Calculated properties

Si0.5Ge0.5(100)-(2×1), with one Cl on each dimer atom, O atom (in O3Ru; bonded to Ru) of reacted RuO4 (split into O2Ru (on Ge and Si), O (on Ge and Si) and O (on Si)), coverage 0.82 per nm²
functional: r2SCAN+rVV10
remark: one random arrangement of the alloy; other products may be lower
oxygen–ruthenium bond length: 1.63 Å
height along the surface normal, measured from the adsorbate-free slab's topmost heavy atom: 0.8 Å

In-Ga-Zn oxide (amorphous, 2:1:3 metal atomic ratio), O atom (bonded to 1 In and 3 Zn; 3.40 Å from the defect) at interstitial H (charge -1; as H on metal; nearest metals Zn at 1.7 Å, Ga at 1.8 Å, In at 2.6 Å, Ga at 3.0 Å and Zn at 3.0 Å)
functional: LAK on r2SCAN geometries
remark: such values missed their lab check; a learned potential made the glass; usually not the lowest form at this charge
¹⁷O C_Q: 2.01 MHz

am-Ga2O3, Ga atom (bonded to 5 O at 1.89 to 2.16 Å) (the higher in coupling of 2 such), quenched sample no. 6, free of defects
functional: LAK on r2SCAN geometries
remark: such values missed their lab check; a learned potential made the glass
C_Q (e²qQ/h) of ⁷¹Ga: 20.0 MHz

pristine Ni(111), surface Ni atom (bonded to 9 Ni, and to N of the adsorbate; 0.1 Å above the adsorbate-free surface's top heavy atom; one of 3 alike) beside the adsorbed product of the step Ti(NMe2)4 → Ti(NMe2)3* + NMe2*, areal coverage of 1.20 per square nanometer
functional: RPBE ΔSCF on r2SCAN+rVV10 geometries
remark: its lab check passed, but had no case like this; its calibration, in a metal, may not carry over; the product may have lower forms; about the mean of a spin-split line
EB(Ni 2p3/2) (EF = 0, calibrated to one experimental line): 852.13 eV

elementary step HCOOH* → HCOO* + H* on C6H6-covered Mo(110) with 1.7 preadsorbed C6H6 per nm², A = 1.75 nm²
functional: harmonic transition-state theory on optB88-vdW//rev-vdW-DF2
remark: the same calculation in rev-vdW-DF2 missed its lab check on clean surfaces' barriers
log10 of the forward rate coefficient in s⁻¹ at 200 °C: 8.5
log10 of the forward rate coefficient in s⁻¹ at 300 °C: 9.3
log10 of the forward rate coefficient in s⁻¹ at 400 °C: 9.9
base-10 logarithm of the per-site reverse rate constant in s⁻¹ at 300 °C and unit coverages: -1.8

In-Ga-Zn oxide (amorphous, 3:1:2 metal atomic ratio), O atom (bonded to 4 In; 2.93 Å from the defect) at an O vacancy holding one H (charge +1; as H on metal; the missing O was bonded to 3 In and 1 Ga; nearest metals Ga at 1.9 Å, In at 2.2 Å, In at 2.3 Å, In at 2.7 Å and Zn at 3.0 Å)
functional: HSE06 on r2SCAN geometries
remark: such values missed their lab check; a learned potential made the glass
¹⁷O C_Q: -2.44 MHz

6-atom Zn cluster on clean Ge(100), p(2×2) asymmetric-dimer reconstruction, minimum-energy configuration found, non-reacted with the surface
functional: r2SCAN+rVV10
remark: this method missed its lab check
−E_form per atom of the adsorbed cluster, relative to isolated adatoms (positive = stable): 0.32 eV
adatom detachment energy (one atom, final state an isolated adatom): 0.53 eV
E_f/atom, referenced to the bulk metal: 0.11 eV
Eb = (E_slab + n E_atom − E_cluster/slab)/n: 1.57 eV
ΔE of fission into supported clusters of size 4 and 2: 0.93 eV
ΔE of fission into supported clusters of size 3 and 3: 0.58 eV

LiF (No. 225), tensile loading in the [110] direction, uniaxial stress state
functional: r2SCAN
strain energy at 1% tensile strain: 0.3 meV/atom
strain energy at 2.5% tensile strain: 2.0 meV/atom
strain energy at 5% tensile strain: 7.7 meV/atom
strain energy at 7.5% tensile strain: 16.5 meV/atom
strain energy at 10% tensile strain: 27.7 meV/atom
strain energy at 12.5% tensile strain: 40.7 meV/atom

0.25 ML O(fcc)/Ir(111)-(2×2), intact adsorbed HCHO, areal coverage of 0.98 per square nanometer
functional: r2SCAN on r2SCAN+rVV10 geometries
remark: at best metastable, as a reacted form is lower
post-adsorption work function φ: 5.50 eV

O vacancy near the interface of HfO2 on SiO2 on Si(110), 0.9 Å into the amorphous HfO2 from interface 2, the first interface of SiO2 with HfO2, total charge +1, reaction: H in the O vacancy → the vacancy + H on a nearby anion
functional: HSE06
remark: one path at one site in one model; the products have a lower arrangement; not checked against measurements
backward barrier: 1.37 eV
energy of the final state relative to the initial state: 1.76 eV

O vacancy near the interface between amorphous HfO2 and monolayer MoS2, HfO2 on top, within a-HfO2, 3.0 Å beyond interface 2, first shell of 4 Hf
functional: HSE06+D3(BJ)
remark: one site in one model; one charge is only metastable; this method missed its lab check
energy separation from the monolayer MoS2 VBM up to the (+1/0) transition level: 2.80 eV
EC − ε(+1/0) for monolayer MoS2: -0.68 eV
thermodynamic charge-state transition energy (+1/0) measured from the valence band top of amorphous HfO2: 3.70 eV
separation between the amorphous HfO2 conduction-band edge and the +1/0 trap level, EC − Et: 1.86 eV

hydroxylated monoclinic HfO2(-111), with 2.3 terminal OH and 2.3 bridging OH per nm², reaction O-H* + O-Zr(C5H5)(NMe2)2* → (O)2Zr(C5H5)(NMe2)* + HNMe2 (later ligand exchange; following O-H* + ZrCp(NMe2)3 → O-Zr(C5H5)(NMe2)2* + HNMe2; the grafted Zr is bonded to two O of the surface), 1.31 nm² cell
functional: ωB97M-V//r2SCAN+rVV10
remark: r2SCAN+rVV10 missed its lab check on barriers; a higher saddle may lie on the way
ΔE‡: 1.36 eV
reverse activation barrier measured from the adsorbed final state: 0.49 eV
overall kinetic barrier for reaction and desorption (largest cumulative climb between any state and a later one): 1.55 eV

ZnTe (No. 216), P on the Te site (P_Te), net charge -1 e
functional: r2SCAN
P self-force constant (same in all directions): 11.2 eV/Å²

amorphous Ga-Zn oxide (Ga:Zn = 1:2), Zn atom (neighbours O at 1.90, 1.95 and 2.01 Å; H at 1.66 Å; nearest metal Zn at 2.81 Å; 1.66 Å from the defect) at an O vacancy holding one H (charge -1; as H on metal; the missing O was bonded to 4 Zn; nearest metals Zn at 1.7 Å, Zn at 2.0 Å, Zn at 2.3 Å, Zn at 2.7 Å and Zn at 3.3 Å)
functional: LAK ΔSCF on r2SCAN geometries
remark: not checked against measurements; a learned potential made the glass; it may ionize in a larger cell; metals trap two of the electrons, and in HSE06 such forms are almost never as stable as charge +1; includes a lasting rearrangement of the glass; without the cell's charged background, about 0.2 eV higher per unit of positive charge
Zn 2p core-level shift (CLS) from the mean Zn binding energy in the pristine film: 0.24 eV

AlN(0001), with three F for every four top Al atoms, surface F atom (bonded to Al; 0.1 Å below the adsorbate-free surface's top heavy atom; one of 2 alike) beside intact adsorbed CO, coverage 1.00 per nm²
functional: HSE06 ΔSCF on r2SCAN+rVV10 geometries
remark: its lab check passed, but had no case like this; the slab has an unscreened polarization field; the slab's own field lowers the top's lines by roughly 0.55 eV against the substrate's; a bond of the surface opens
binding energy Eb of the fluorine 1s level with respect to the vacuum level of the surface without adsorbates (calibrated to one measured line): 690.47 eV

Zn5 cluster adsorbed on the bare theta-TaN(0001) surface with Ta termination, minimum-energy configuration found, non-reacted with the surface
functional: RPBE
remark: the same calculation in r2SCAN+rVV10 missed its lab check; a larger cell may hold a lower, longer shape
−E_form per atom of the adsorbed cluster, relative to isolated adatoms (positive = stable): -0.05 eV
adatom detachment energy (one atom, final state an isolated adatom): -0.06 eV
E_f/atom, referenced to the bulk metal: -0.61 eV
Eb = (E_slab + n E_atom − E_cluster/slab)/n: 1.35 eV
ΔE of fission into supported clusters of size 3 and 2: -0.03 eV

Au (No. 225), free-standing (111) nanofilm (thickness 0.71 nm), 3 layers of atoms, upper face decorated with ordered hydrogen adatoms (6.8 nm⁻²), J ∥ [10-1], T = 300 K
functional: RPBE on rescaled r2SCAN geometries
remark: not checked against measurements
ballistic conductance per unit width at E − EF = -0.2 eV: 6.01 G₀/nm
ballistic conductance per unit width at E − EF = -0.1 eV: 6.37 G₀/nm
ballistic conductance per unit width at E − EF = +0.1 eV: 5.87 G₀/nm
ballistic conductance per unit width at E − EF = +0.2 eV: 5.94 G₀/nm

3C-SiC, Zn on the Si site (Zn_Si), 3C polytype, charge +1, spin 3/2, about Td symmetry, nucleus: Si with 4 C at 1.87 to 1.89 Å, 1.87 Å from the atom with the most spin, mean of 12 alike
functional: r2SCAN on HSE06 geometries
site spin magnetisation (Voronoi-cell integration): 0.005 electrons

AbC–AccA-stacked antiparallel van der Waals heterobilayer of GaSe-type AlSe on ZrS2, stacking listed bottom to top, anions in uppercase, layers strained to a common in-plane lattice constant
functional: HSE06 on r2SCAN+rVV10 geometries
remark: not checked against measurements
energy of the top of the valence band measured from the vacuum level on the upper side, at 0.28 of the distance from Γ to K: -6.341 eV
fraction of the VBM state localized on layer 1 from the bottom: 9 %
fraction of the VBM state localized on layer 2 from the bottom: 91 %
conduction band minimum at M relative to the top vacuum level: -5.026 eV
proportion of the conduction-band-edge state localised in layer 1 from the bottom: 99 %
proportion of the conduction-band-edge state localised in layer 2 from the bottom: 1 %

reaction Ti(N(CH3)2)3(Cp)* → Ti(CH3NCH2)(N(CH3)2)2(Cp)* + H* on Si-terminated C54-TiSi2(111) precovered with 3.3 N(CH3)2 per nm², A = 1.82 nm²
functional: harmonic transition-state theory on RPBE//rev-vdW-DF2
remark: the surface itself rearranges; may be too fast, as any rise to the separated fragments isn't counted; the reactant is unbound in this method, so this means little
log10 of the forward rate coefficient in s⁻¹ at 200 °C: -4.6
log10 of the forward rate coefficient in s⁻¹ at 300 °C: -1.6
log10 of the forward rate coefficient in s⁻¹ at 400 °C: 0.5

hydroxylated rutile SnO2(110), with 4.7 terminal OH and 4.7 bridging OH per nm², reaction O-H* + Sn(iPr)(NMe2)3 → O-Sn(iPr)(NMe2)2* + HNMe2 (first ligand exchange), 1.29 nm² cell
functional: r2SCAN+rVV10
remark: sensitive to the slab's thickness
ΔZPE‡ (transition state minus adsorbed state): 0.00 eV
zero-point energy correction to the transition-state energy relative to the separated reactants: 0.02 eV
zero-point energy correction to the adsorption energy before reaction: 0.02 eV

monoclinic ZrO2, La–N defect pair (La_Zr–N_O), charge 0, on the O site with 4 Zr at 2.15 to 2.27 Å, atom: N with 1 O at 1.52 Å, 3 Zr at 2.11 to 2.38 Å and 1 La at 2.48 Å, part of the defect
functional: HSE06 ΔSCF on r2SCAN geometries
remark: such values missed their lab check
N 1s core-level shift with respect to N_O in the -1 charge state: 3.02 eV

SiH3SiH2SiH2 on Si-terminated NiSi2(111) with 1.7 preadsorbed PF3 per nm², A = 1.15 nm²
functional: RPBE//rev-vdW-DF2
remark: the same calculation in rev-vdW-DF2 missed its lab check on clean surfaces; an adsorbed state may be short-lived
E_f (vs. SiH4(g), H2(g)): -0.14 eV

solution equilibrium [Mn(H2O)6]^3+ + C6H5O7^3- <=> [Mn(C6H5O7)(H2O)3] + 3 H2O (water as solvent), ligand, in any protonation state: citrate
functional: r2SCAN-D4/SMD//B3LYP-D4 with 12 explicit outer waters
remark: the same calculation in ωB97M-V/SMD missed its lab check; the method's mean absolute error on like measurements is 2.9 log units
log10 of the complex formation constant at 25 °C: 23.5

reaction Cu(P(CH3)3)Cp(g) + 1/2 HCOOH(g) → Cu(s) + CpH(g) + P(CH3)3(g) + 1/2 CO2(g)
functional: RPBE//rev-vdW-DF2
remark: this method missed its lab check, putting depositions too far uphill
reaction energy from total electronic energies: -0.43 eV
Gibbs free energy of reaction at 200 °C and 1 bar partial pressure of each gas: -1.09 eV
Gibbs free energy of reaction at 300 °C and 1 bar partial pressure of each gas: -1.21 eV
Gibbs free energy of reaction at 400 °C and 1 bar partial pressure of each gas: -1.32 eV

α-cristobalite SiO2(101) with 4.9 single silanols per nm², band of the Si-O stretch of O bonded to Hf and Si (mixed with the Hf-O stretch of O bonded to Hf and Si; one mode per cell) at the reacting site before the step O-HfCl3* + iPrOH → O-HfCl2(OiPr)* + HCl (earlier: HfCl4 binds at O-H and loses Cl as HCl), 1.6 nm² cell
functional: r2SCAN+rVV10
average interatomic distance in the bonds that stretch: 1.620 Å
Cartesian interatomic force constant along the bond: 23.5 eV/Å²
relative contribution of the named vibration to the band: 53 %

Ge atom occupying an Zr site in amorphous Ni50Zr50, mean value over the sites sampled
functional: r2SCAN
remark: not checked against measurements; a learned potential made the glass; only 2 sites gave a value
E_sub with μ_Ge and μ_Zr set to the bulk elements: -0.68 eV

amorphous In-Ga oxide (In:Ga = 1:5), O atom (bonded to 2 In and 1 Ga; 3.21 Å from the defect) at an O vacancy holding one H (charge -1; as H on metal; the missing O was bonded to 1 In and 2 Ga; nearest metals In at 1.8 Å, Ga at 2.0 Å, Ga at 2.2 Å, Ga at 3.3 Å and Ga at 3.5 Å)
functional: HSE06 on r2SCAN geometries
remark: such values missed their lab check; a learned potential made the glass; metals trap two of the electrons, and in HSE06 such forms are almost never as stable as charge +1
¹⁷O C_Q: 3.63 MHz

W self-diffusion along the coincidence interface of W(110) with Al-terminated α-Al2O3(0001), 11:4 coincidence cell, rotation angle 7.1°, Al2O3 strained by 3% and -3.4%
functional: PBEsol
remark: the same calculation in r2SCAN missed its lab check; an idealized interface; metastable, as the host can rebuild around the defect; the cell's two interfaces act on each other across the thin layer
Q = E_f + Em along [-111] (E_f = 0 if no defect must form): 2.71 eV
Q = E_f + Em along [1-12] (E_f = 0 if no defect must form): 2.71 eV

anatase TiO2 with 1 Bi for Ti and 1 interstitial H in 16 formula units, lowest arrangement found, stress-free, space group Pm
functional: r2SCAN+rVV10
remark: not checked against measurements
calculated E_gap: 1.6 eV

In-Ga-Zn oxide (amorphous, 2:1:2 metal atomic ratio), O atom (bonded to 2 Ga and 2 Zn; 3.45 Å from the defect) at an O vacancy holding two H (charge +2; as one H on metal and a hydroxyl; the missing O was bonded to 2 In and 1 Zn; nearest metals In at 1.8 Å, Zn at 2.5 Å, Zn at 2.7 Å, In at 2.8 Å and Zn at 3.2 Å)
functional: r2SCAN
remark: not checked against measurements; a learned potential made the glass; the structure isn't a minimum in HSE06; includes a lasting rearrangement of the glass; without the cell's charged background, about 0.2 eV higher per unit of positive charge; with the core hole its sign may differ
initial-state chemical shift of the O 1s binding energy from its mean in the defect-free film: 0.52 eV
initial-state O 1s core-level shift (CLS) from the same atom's binding energy in the pristine structure: 0.36 eV

ferroelectric Pca2_1 Hf0.5Zr0.5O2(001) film sandwiched between Ti-terminated TiN(111) electrodes under short-circuit conditions, 8 cation planes thick, ordered alloy, rock-salt TiN strained to fit the film, abrupt single-domain model, polarization counted from cubic fluorite, polarized from bottom to top, with one added H atom between cation planes 1 and 2 from the bottom, one per 79 Å², neutral cell
functional: spin-polarized r2SCAN+rVV10 on geometries relaxed without spin
remark: not checked against measurements; the defect may be spread over several sites; the film became distorted at an interface
uncorrected formation energy of the extra H referenced to H2 at 0 K: 0.17 eV